Simulation summary

Task: estimate the r²SCAN+rVV10 result for NaCrP2Se6 (space group C2).
Answer: principal EFG component V_zz at the Na site -0.098 ×10²¹ V/m², asymmetry parameter of the electric field gradient at Na 0.84, abs(C_Q) for Na 0.247 MHz, highest ν_NQR(Na) 0.137 MHz, principal EFG component V_zz at the Cr site -0.31 ×10²¹ V/m² and asymmetry parameter of the electric field gradient at Cr 0.52

Q: What does r2SCAN meta-GGA give for Y2MoO3(SeO3)3 (space group P-1)?
A: The principal EFG component V_zz at the Mo site is 10.1 ×10²¹ V/m², the asymmetry parameter of the electric field gradient at Mo is 0.72, the abs(C_Q) for Mo is 5.38 MHz and the highest ν_NQR(Mo) is 1.49 MHz.

Q: What does r2SCAN meta-GGA give for EuPdPb2 (space group Cmcm)?
A: The principal EFG component V_zz at the Eu site is -6.43 ×10²¹ V/m², the asymmetry parameter of the electric field gradient at Eu is 0.48, the abs(C_Q) for Eu is 140 MHz, the highest ν_NQR(Eu) is 40.5 MHz, the principal EFG component V_zz at the Pd site is -3.17 ×10²¹ V/m² and the asymmetry parameter of the electric field gradient at Pd is 0.67.

Q: What does r2SCAN meta-GGA give for Sc2MgPd5 (space group Pbam, #55)?
A: The principal EFG component V_zz at the Sc site is -0.57 ×10²¹ V/m², the asymmetry parameter of the electric field gradient at Sc is 0.40, the abs(C_Q) for Sc is 3.05 MHz, the highest ν_NQR(Sc) is 0.642 MHz, the principal EFG component V_zz at the Mg site is 0.82 ×10²¹ V/m² and the asymmetry parameter of the electric field gradient at Mg is 0.18.

Q: What does r2SCAN meta-GGA give for Ta4SiP (space group P4/mcc)?
A: The principal EFG component V_zz at the P site is 6.49 ×10²¹ V/m² and the asymmetry parameter of the electric field gradient at P is 0.00.

Task: estimate the r2SCAN meta-GGA result for Ti4WIr5 (space group P4/mmm, #123).
Answer: principal EFG component V_zz at the W site 7.96 ×10²¹ V/m² and asymmetry parameter of the electric field gradient at W 0.00

Task: estimate the r2SCAN meta-GGA result for Y2AlSnC (space group P4/mmm, #123).
Answer: principal EFG component V_zz at the Y site -15.9 ×10²¹ V/m², asymmetry parameter of the electric field gradient at Y 0.04, principal EFG component V_zz at the Al site -5.08 ×10²¹ V/m², asymmetry parameter of the electric field gradient at Al 0.00, abs(C_Q) for Al 18.0 MHz and highest ν_NQR(Al) 5.41 MHz

Q: What does r²SCAN+rVV10 give for C6H12PN3 (space group R3m, #160)?
A: The principal EFG component V_zz at the P site is -10.4 ×10²¹ V/m², the asymmetry parameter of the electric field gradient at P is 0.00, the principal EFG component V_zz at the N site is -10.3 ×10²¹ V/m², the asymmetry parameter of the electric field gradient at N is 0.08, the abs(C_Q) for N is 5.09 MHz and the highest ν_NQR(N) is 3.92 MHz.